compound  symmetry  theory  theoretical direct band gap [eV]
BiPbO2I  I4mm  hybrid DFT (HSE06)  3.03